## tetragonal H<sub>2</sub>LiZn in P4/mmm, No. 123
vdW-DF results
mean atomic volume: 9.8 A^3/atom

## trigonal CdHg<sub>5</sub>S<sub>3</sub>Te<sub>3</sub> in P3m1, No. 156
DFT-LDA results
mean atomic volume: 29.0 A^3/atom

## orthorhombic CuInO in Cmme, No. 67
SevenNet-l3i5 (machine-learned potential) results
remark: doubtful: it relaxed to a cell whose proportions differ from the given one's by over 8%
mean atomic volume: 17.6 A^3/atom

## Hf1 Nb1 O8 V1 W1 in Pmmm
DFT (PBEsol) results
mean atomic volume: 11.4 A^3/atom